reaction Hf(MeCp)2(CH3)* → Hf(MeCp)(CH3)* + (MeCp)* on Si-terminated HfSi(210) (axes b < c < a) by rev-vdW-DF2 => transition-state Hf–C bond length for the bond being broken 2.85 Å, magnitude of the imaginary vibrational wavenumber at the saddle point, slab kept rigid 68 cm^-1, net QTAIM charge on the adsorbate in the transition state -0.14 e, ΔZPE‡ (forward) -0.02 eV